Formula & Symmetry & Method & Heat of formation [eV/atom] \\
\hline
Rb3Li2I5 & Immm & HSE & -1.56 \\
orthorhombic Ga1 In1 P1 Sb1 & P222_1 & vdW-DF3-opt2 & -0.12 \\